crystal	space group	system	theory	remark	result
Bi2FeAlO6	No. 146	-	DFT-PBE	not the ground state	lowest ω_opt(Γ) (< 0 if imaginary) 78.80 cm^-1
Mg3Sb2	No. 164	+0.5% biaxial strain in the (11-20) plane	PET-OMat-S (machine-learned potential)	-	lowest ω_opt(Γ) (< 0 if imaginary) 70.45 cm^-1
CaMg2As2	No. 164	-0.8% biaxial strain in the (0001) plane	DFT-PBEsol	-	lowest ω_opt(Γ) (< 0 if imaginary) 112.0 cm^-1; average high-frequency dielectric constant 9.118
HfNbSiGe	No. 25	-	PET-OMAD-S (machine-learned potential)	-	lowest ω_opt(Γ) (< 0 if imaginary) 39.20 cm^-1
GaAl2B3N6	P3m1	+1.5% shear strain between [11-20] and [1-100]	DFT-PBEsol	-	lowest ω_opt(Γ) (< 0 if imaginary) 103.4 cm^-1; average high-frequency dielectric constant 5.089; isotropically averaged refractive index n(λ → ∞) 2.256
Cs2AgSbF6	No. 225	-	DFT-PBEsol	-	lowest ω_opt(Γ) (< 0 if imaginary) 19.65 cm^-1; average high-frequency dielectric constant 3.209; isotropically averaged refractive index n(λ → ∞) 1.791; birefringence n∥ − n⊥ relative to the optic axis 0.000
GaAlPSb	No. 156	-	MACE-MPA-0 (machine-learned potential)	-	lowest ω_opt(Γ) (< 0 if imaginary) 81.65 cm^-1
CdHg3STe3	No. 25	-	PET-MAD-S 1.6 (machine-learned potential)	-	lowest ω_opt(Γ) (< 0 if imaginary) 21.08 cm^-1